Ti$_{2}$SbS in R3m, No. 160 by r2SCAN → Im ε$_{inter}$ at ħω = 0.5 eV 33, Im ε$_{inter}$ at ħω = 0.75 eV 25, Im ε$_{inter}$ at ħω = 1 eV 31, Im ε$_{inter}$ at ħω = 1.25 eV 27, Im ε$_{inter}$ at ħω = 1.5 eV 25, Im ε$_{inter}$ at ħω = 2 eV 21